DFT results

r2SCAN+U predicts that triclinic BaCoP2O7 in P-1, triclinic (T = 600 K) has a force from third-order IFCs as % of that from second-order IFCs at classical thermal displacements of 19, a percentage contribution of four-phonon processes to the scattering of heat-carrying phonons of 24 and a percent of lattice heat conduction due to interband phonon tunneling of 34.
DFT (r2SCAN) gives triclinic calcium pyrovanadate in P-1, triclinic (T = 600 K) a force from third-order IFCs as % of that from second-order IFCs at classical thermal displacements of 21, a percentage contribution of four-phonon processes to the scattering of heat-carrying phonons of 21 and a percent of lattice heat conduction due to interband phonon tunneling of 47.